Calculated properties

Q: What does PBE give for a (010) film of TiSi (about 8 Å thick, with Hf for the outermost Ti)?
A: The work function φ is 3.57 eV.

Task: estimate the r2SCAN result for the (10-10) surface of LaPd2Zn (P63/mmc) (7.6 Å film).
Answer: work function φ 3.17 eV

Q: What does r²SCAN+SOC give for SrRu2As2(100) surface (I4/mmm) (film thickness 6.2 Å)?
A: The work function φ is 3.92 eV.

Q: What does PBEsol give for the (11-20) surface of TiW2 (P-3m1) (8.9 Å film)?
A: The work function φ is 4.70 eV.

Q: What does r2SCAN give for Ti2GeSi3(100) surface (C2) (film thickness 6.3 Å)?
A: The work function φ is 4.26 eV.

Task: estimate the PBE result for CaCo2As2(100) surface (I4/mmm) (film thickness 8.0 Å).
Answer: work function φ 4.23 eV

Task: estimate the PBEsol result for the (010) facet of löllingite (iron diarsenide) (film thickness 12.0 Å).
Answer: work function φ 4.96 eV

Q: What does rSCAN give for I substituting for S in a sheet of Al4Te2SeS (1 in 4)?
A: The work function φ is 3.82 eV.

Task: estimate the LDA result for the (001) surface of W2MoSi6 (Immm) (9.7 Å film).
Answer: work function φ 4.90 eV

Q: What does revPBE give for HfTa2C3(10-10) surface (P-3m1) (film thickness 11.0 Å)?
A: The work function φ is 3.95 eV.

Task: estimate the PBEsol result for the (110) surface of CoPd2Ni2 (I4mm) (7.4 Å film).
Answer: work function φ 5.00 eV

Q: What does optB88-vdW give for ZrTi4N5(001) surface (Immm) (film thickness 22.7 Å)?
A: The work function φ is 3.36 eV.